Calculated properties

LaMnCoGe2 (space group P4/nmm); r²SCAN; density 7.15 g/cm3; formation energy with respect to competing phases -11 meV/atom; cohesive energy per atom 4.53 eV per atom; total density of states (TDOS) at EF 0.49 per eV per atom